Within ωB97M-V/SMD//B3LYP-D4, NH₂O⁻ attack on a Si(OH)₂F-OSiH₃ cluster representing SiO₂ with Si–O bond rupture in aqueous medium (3 further explicit waters, etchant at 1 mol/L, associative path) (remark: this method missed its lab check) is found to have a Gibbs energy of activation at 25 °C taken as the largest increase from the reactants or any preceding minimum of 62.8 kJ/mol, a log10 of the per-bond transition state theory rate in s⁻¹ at 25 °C in 1 M etchant of 1.8 and an Eyring log(k_2/M⁻¹ s⁻¹) per bond at 25 °C and infinite dilution of 9.1.

Within transition-state theory on r2SCAN on r2SCAN+rVV10 geometries, one NH3 molecule in hydrogenated a-Si containing 10 atomic percent hydrogen (represented by H₁₂Si₁₀₈) (remark: not checked against measurements; a learned potential made the glass; may hold only below about 10^-5 Pa; for the intact gas, which may also react with the glass; uncertain by an order of magnitude or more; a real film may be far more permeable; in some cells the gas only turns or shifts at the saddle, or the barrier is only a lower bound for its path, or a lower path may be missing, or the top is approximate, as no saddle converged, or what the saddle joins is unconfirmed, or another electronic state may be lower) is found to have a median log10 gas permeability over 5 cells (mol·m⁻¹·s⁻¹·Pa⁻¹, dilute limit, 25 °C) of -65.4.

an H interstitial near the Al₂O₃/GaN(0001) interface (0.6 Å into the amorphous Al2O3 from interface 1, the Ga face, (0001), of GaN against Al2O3, bonded to 1 O at charge +1, bonded to 1 Al at charge -1) was studied in hybrid DFT (HSE06) (remark: one site in one model; its depth differs with its charge; this method missed its lab check), where its effective correlation energy U_eff at charge state 0 equals -3.80 eV.

Within r2SCAN + Landauer transport, the bcc Mo(110) / Al-terminated Cmmm Al2Ti(001) junction (listed from the bottom up, matched at 14:4 surface cells, strained by up to 2.4%, each crystal's close-packed rows turned from the last one's by 5°) (remark: this method missed its lab check on sharp joins of pure metals; an idealized interface) is found to have a specific resistance (resistance × area) of 3.76 fΩ m², a mean electron reflection probability for incidence from the lower Mo of 84.9 %, a mean reflection probability, electrons incident from upper Al₂Ti of 47.2 % and an area-normalised Landauer conductance, G/A of 0.1756 ×10¹⁵ S/m².

the reaction SiHOH* → OH* + SiH* on Mo/Si-terminated tetragonal MoSi2(110) was studied in rev-vdW-DF2 (remark: not checked against measurements), where its reaction energy with each species adsorbed separately equals 0.17 eV.

Within r2SCAN+rVV10, the reaction N-H* + HfCp2Me2 → N-Hf(C5H5)Me2* + CpH (HfCp2Me2 = bis(cyclopentadienyl)dimethylhafnium) on AlN(0001), with NH2 on three in four of the top Al atoms and NH3 on the rest (1.00 nm² cell) (remark: not checked against measurements; other bonds change too; the polar slab has an unscreened field) is found to have a ΔE, separated reactants → adsorbed products of -0.20 eV, a reaction energy from the separated reactants to the separated products of 0.24 eV and a desorption energy of the gaseous by-product of 0.44 eV.

the gas-phase dissociative electron attachment e⁻ + GeO(OH)2 → GeO(OH) + OH⁻ was studied in r2SCAN-D4//ωB97X-D3(BJ) (remark: not checked against measurements), where its minimum energy thermochemically required for the reaction at 0 K equals 2.10 eV.

Within r2SCAN+rVV10, a 4-atom Mo cluster on θ-TaN(0001), with a full layer of NH in the places of the next N (unreacted with the surface) (remark: this method missed its lab check; rests on an intact structure that is metastable against reacting with the surface; the program warned about an electronic state; the slab's magnetism may be an artefact; an idealized termination) is found to have an energy of the heaped or upright form less the flat-lying form of -2.78 eV.

Within DFT (r2SCAN), cubic Mo (space group #229) (in biaxial tension in (100), equal strains in the plane, free along its normal) is found to have an interatomic distance of the Mo-Mo neighbours stretched most by the load at 8.5% biaxial strain of 3.420 Å, an interatomic distance of the Mo-Mo neighbours stretched most by the load at 9% biaxial strain of 3.435 Å, an interatomic distance of the Mo-Mo neighbours stretched most by the load at 9.5% biaxial strain of 3.451 Å and an interatomic distance of the Mo-Mo neighbours stretched most by the load at 10% biaxial strain of 3.467 Å.

Within DFT (r2SCAN), Zr migration by the vacancy mechanism in beta-Ga2O3 (space group C2/m) (path: the lowest for long-range travel along one line, on Ga's site, paired with a vacancy of Ga, charge -2) (remark: depends on the cell's size; a rival form or path lies close; not checked against measurements) is found to have a lowest eigenvalue of the saddle-point elastic dipole tensor relative to the orientation-averaged ground state (positive for lattice expansion) of -7.1 eV, a ΔP_2 (ΔP_1 ≤ ΔP_2 ≤ ΔP_3), principal values of the saddle-point elastic dipole minus the orientation-averaged ground-state dipole, positive = expansive of -1.6 eV and a ΔP_max, largest principal elastic dipole of the transition state after subtracting the orientation-averaged ground-state dipole (positive for dilatation of the crystal) of 16.5 eV.

the reaction SiHN(C(CH3)(NCH3))(CH3)* → Me-amd* + SiH* on Ru(10-15) (Me-amd: N,N'-dimethylacetamidinate) was studied in RPBE//rev-vdW-DF2 (remark: not checked against measurements), where its reaction energy with each species adsorbed separately equals -0.96 eV.

The Rh interstitial (Rhᵢ) in wurtzite GaN (net spin 2 μB at charge +1 and 1 μB at charge 0) was studied in hybrid DFT (HSE06) (remark: such values missed their lab check), where its reorganisation energy λ for q = +1, starting at the q = 0 equilibrium geometry equals 0.85 eV and its reorganisation energy λ for q = 0, starting at the q = +1 equilibrium geometry equals 1.78 eV.